Compound & Symmetry & Functional & Wannier–Mott exciton Rydberg energy Ry* [eV] & Wannier exciton Bohr radius a$_X$ [Å] \\
\hline
half-Heusler BiCoZr & - & the Wannier-Mott model (on r2SCAN's masses and permittivity) & 0.0498 & 7.8 \\
CdNaCl$_3$ & Pnma, no. 62 & the Wannier-Mott model (on r2SCAN's masses and permittivity) & 0.600 & 4.1 \\